Computed values

Compound	Space group	Method	Remark	Effective mass of electrons [mₑ]
Cd₃HgZn₂Se₆	Cm	HSEsol	-	0.09
ordered YAl₀.₂₅Ga₀.₇₅O₃	P1̄	DFT (r2SCAN)	-	0.50
Zn₅CdS₂Se₄	P1	HISS+SOC	-	0.16
RbAgMgCl₄	I4mm	optB88-vdW	-	0.54
RbK₂I₃	P3̄m1	vdW-DF	-	0.34
NaIn₂GaF₆	Fm3̄m	DFT (PBEsol)	-	0.46
ordered Mg₁.₅Zn₀.₅GeO₃	Pm	r2SCAN+rVV10	-	0.49
NaLuAs₂O₇	C2	r2SCAN+D3(BJ)	-	0.47
Pb₅HgSe₃Te₃	P3m1	TASK	doubtful	0.26
HfSnPtSe₆	P312	vdW-DF	-	0.61
ordered PtSn₀.₅Si₀.₅S	P2₁	DFT (PBEsol)	-	0.25
BeCN₂	I4̄m2	DFT (PBEsol)	-	0.75
Mg₂Zn₅Te₇	R3m	DFT (PBEsol)	-	0.11
CdPb3Se3Te	R3m	mTASK	-	0.29
CuAgSi2N2O2	Pm	hybrid DFT (HSE06)	-	0.41
LaHBr₂	R3m	rVV10	-	1.63
KAgZn₃S₄	Cm	DFT (LDA)	-	0.20
ordered Rb₀.₅Na₀.₅AgTe	P3̄m1	DFT (r2SCAN)	-	0.11
Ta₃Mn₃Ir₃Al₂Tl	Imm2	r2SCAN+rVV10	doubtful	0.34
K₂CaTiS₄	P2/m	DFT (PBEsol)	-	0.63
CaIn₂O₄	P2₁/m	DFT (PBEsol)	-	0.31
Ca₄Mg₂BiAsSb₂	Pm	HLE17	-	0.35
ordered Mg₀.₇₅Cd₀.₂₅O	C2/m	mBJ	-	0.40
half-Heusler HfPtGe	-	TASK	-	0.96